DFT results

* SrMgPdSi2 (I-4m2), (100) slab, 8.5 Å thick film: LDA (remark: doubtful) average DOS within approximately ±0.2 eV of the Fermi level 0.410 states/eV per atom